Computed values

orthorhombic CrTiO₄ in Cmmm, No. 65 by r2SCAN+U => volume 10.1 Å³/atom